DFT results

Q: What does one-shot HSE06 on r²SCAN+rVV10 orbitals and geometries give for a substrate-free Hf0.5Zr0.5O2 film 8 cation layers thick, cut parallel to the (100) plane of the tetragonal P42/nmc crystal (indexed on a 3.6 × 3.6 × 5.2 Å cell, Hf and Zr in alternate planes, with 1 HCl taken up on each face per 37 Å² cell) (remark: not checked against measurements; sensitive to the arrangement of H; the k-mesh can miss a band edge)?
A: The depth of the bulk conduction band minimum below the mean vacuum level of the two faces is 2.84 eV.

Q: What does HSE06 on r²SCAN+rVV10 geometries give for a freestanding (111)-oriented HfO2 thin film 2 cation layers thick, cut from the ferroelectric orthorhombic Pca2_1 phase (polar axis c, 1×2 cell, with 1 × (O²⁻ added on the positive face and O²⁻ taken off on the negative face) per 90 Å² cell, faces named by its polarization as cut) (remark: not checked against measurements; the film left that phase as it relaxed, and what it became depends on the search; the k-mesh can miss a band edge)?
A: The electron affinity of the negative polar surface is 2.04 eV.